Calculated properties

Crystal	Symmetry	Case	Theory	E_surf [J/m2]
nickel metavanadate	C2/m	(11-2) surface	r2SCAN+U+rVV10	1.15
FeV3N4	P6_3/mmc	(11-21) surface	DFT (r2SCAN)	2.90
CaAg3HfTa3O12	R3c	(10-11) surface	DFT (r2SCAN)	1.11
NaNi2Si2	I4/mmm	(001) surface, spin-restricted	DFT (r2SCAN)	0.91